First-principles data

| Formula | System | Theory | Remark | Result |
|---|---|---|---|---|
| the transition state of the gas-phase oxygen transfer Rh(hfac)(CO) + N2O → RhO(hfac)(CO) + N2 | triplet path; hfac: hexafluoroacetylacetonate | ωB97X-D3(BJ) | - | N-O distance (breaking bond) 1.33 Å; N-O Mayer bond order (breaking bond) 1.09; Rh-O distance (forming bond) 2.12 Å; Rh-O Mayer bond order (forming bond) 0.58 |
| gas-phase transition state of Co(CH2CHCH2)(CO)2 + N2O -> CoO(CH2CHCH2)(CO)2 + N2 (O transfer) | along the singlet reaction coordinate | ωB97X-V | spin-contaminated | N-O distance (breaking bond) 1.59 Å; N-O Mayer bond order (breaking bond) 0.68; Co-O distance (forming bond) 2.02 Å; Co-O Mayer bond order (forming bond) 0.60 |
| the transition state of the gas-phase oxygen transfer CuI + N2O → CuOI + N2 | triplet path, step 2 of 2 | ωB97X-D3(BJ) | - | N-O distance (bond that the reaction breaks) 1.55 Å; N-O Mayer bond order (bond that the reaction breaks) 0.72; Cu-O distance (bond that the reaction forms) 1.84 Å; Cu-O Mayer bond order (bond that the reaction forms) 0.78 |